Simulation summary

| compound | case | functional | remark | result |
|---|---|---|---|---|
| clean TiN (100) facet | inhibitor layer of p-toluidine (bound by toluidine → C7H8N* + ½ H2), supercell area of 1.78 nm² | optB88-vdW//r2SCAN+rVV10 | r2SCAN+rVV10 missed its lab check on layers' densities and losses | θ_sat, until sites run out or further molecules gain over 0.8 eV less than the first 5.6 molecules per nm² |
| amorphous HfO2 with 6.7×10¹⁴ OH/cm² | inhibitor layer of hexafluoroacetylacetone (enol) (bound by Hhfac + OH* → C5HO2F6* + H2O), supercell area of 1.19 nm² | HSE06-D3(BJ)//r2SCAN+rVV10 | r2SCAN+rVV10 missed its lab check on layers' densities and losses; one patch of a glass that a learned potential made | θ_sat, until sites run out or further molecules gain over 0.8 eV less than the first 2.5 molecules per nm² |
| clean distorted cubic-phase TaN(100) | inhibitor layer of trimethoxy(propyl)silane (bound by Si(nPr)(OMe)3 → SiC6H15O3* + ½ H2), supercell area of 1.54 nm² | optB88-vdW//r2SCAN+rVV10 | r2SCAN+rVV10 missed its lab check on layers' densities and losses; its electronic state is in doubt | θ_sat, until sites run out or further molecules gain over 1.8 eV less than the first 1.3 molecules per nm² |
| bare W(110) slab | inhibitor layer of butanethiol (bound by BuSH → C4H9S* + ½ H2), supercell area of 1.48 nm² | optB88-vdW//r2SCAN+rVV10 | r2SCAN+rVV10 missed its lab check on layers' densities and losses | θ_sat, until sites run out or further molecules gain over 2.0 eV less than the first 6.1 molecules per nm² |
| bare Cu(111) slab | inhibitor layer of dichlorodimethylsilane (bound by SiMe2Cl2 → SiC2H6Cl* + Cl*), supercell area of 1.48 nm² | r2SCAN+rVV10 | this method missed its lab check on layers' densities and losses; this layer may not form | θ_sat, until sites run out or further molecules gain over 0.5 eV less than the first 2.0 molecules per nm² |